Calculated properties

compound; space group; theory; remark; highest zone-center phonon [cm⁻¹]
trigonal Yb2H3Br; P-3m1; r²SCAN; without LO-TO splitting; 1177